Computed values

Compound, Space group, Functional, Result
CsGaHP3O10, C2, r2SCAN meta-GGA, distance between the nearest hydrogen and oxygen atoms 1.20 Å; distance between the nearest phosphorus and oxygen atoms 1.50 Å; distance between the nearest gallium and oxygen atoms 1.94 Å; distance between the nearest cesium and oxygen atoms 3.07 Å
Cu6 Nb1 Se8 Ta1, "F-43m, #216", r2SCAN meta-GGA, distance between the nearest tantalum and selenium atoms 2.44 Å; distance between the nearest copper and selenium atoms 2.45 Å; distance between the nearest niobium and selenium atoms 2.45 Å
CsMnF4, P4/n, r2SCAN+U, distance between the nearest manganese and fluorine atoms 1.83 Å; distance between the nearest cesium and fluorine atoms 3.03 Å
lithium scandium oxide (LiScO2), "I4_1/amd, #141", r2SCAN meta-GGA, distance between the nearest lithium and oxygen atoms 2.10 Å; distance between the nearest scandium and oxygen atoms 2.10 Å
Ag1 Ce3 S7 Si1, "P6_3, #173", r2SCAN meta-GGA, distance between the nearest silicon and sulfur atoms 2.11 Å; distance between the nearest silver and sulfur atoms 2.44 Å; distance between the nearest cerium and sulfur atoms 2.90 Å
B2 C2 Mg1, "Cmce, #64", r2SCAN meta-GGA, distance between the nearest boron and carbon atoms 1.56 Å; distance between the nearest magnesium and carbon atoms 2.25 Å; distance between the nearest magnesium and boron atoms 2.31 Å
Ce7 Ir3, "P6_3mc, #186", r2SCAN meta-GGA, distance between the nearest cerium and iridium atoms 2.84 Å
CaFeO2Cl, C2/m, r2SCAN+U, distance between the nearest iron and oxygen atoms 1.89 Å; distance between the nearest calcium and oxygen atoms 2.28 Å; distance between the nearest calcium and chlorine atoms 2.82 Å
lithium aluminum ditelluride (LiAlTe2), "I-42d, #122", r2SCAN+rVV10, distance between the nearest aluminum and tellurium atoms 2.62 Å; distance between the nearest lithium and tellurium atoms 2.75 Å
Li4Sr3Si2N6, C2/m, r2SCAN meta-GGA, distance between the nearest silicon and nitrogen atoms 1.73 Å; distance between the nearest lithium and nitrogen atoms 2.02 Å; distance between the nearest strontium and nitrogen atoms 2.62 Å
Sc3RuC4, C2/m, r2SCAN meta-GGA, C–C nearest-neighbor distance 1.42 Å; distance between the nearest ruthenium and carbon atoms 2.20 Å; distance between the nearest scandium and carbon atoms 2.35 Å
In2 O7 Sn2, "Fd-3m, #227", r2SCAN meta-GGA, distance between the nearest tin and oxygen atoms 2.04 Å; distance between the nearest indium and oxygen atoms 2.22 Å